DFT results

Mn-Ni-Cu compound Mn<sub>5</sub>NiCu<sub>4</sub> [P3m1, no. 156] by GGA-PBEsol (remark: not the ground state) -> density of states within about 0.2 eV of the Fermi level 1.178 states/eV per atom
La2YBiTe2 [Imm2], -2.4% uniaxial strain along [001] by PET-OMat-S (machine-learned potential) -> energy relative to the unstrained cell 2.195 meV/atom, uniaxial stress, positive in tension -0.901 GPa
Ta-Fe-Ni compound TaFeNi<sub>2</sub> [P4/mmm, no. 123] by GGA-PBEsol -> elastic constant C12 202.4 GPa, elastic constant C13 187.9 GPa, elastic constant C33 369.4 GPa, elastic constant C44 158.8 GPa, largest spin moment on one atom 0.843 μB, Poisson's ratio (Hill average) 0.289
Mn-Co-Sn compound Mn<sub>2</sub>Co<sub>3</sub>Sn [Cmmm, no. 65] by PBEsol+DMFT -> largest lasting moment of a d shell in the paramagnet 3.398 μB, largest instantaneous moment of a d shell 3.583 μB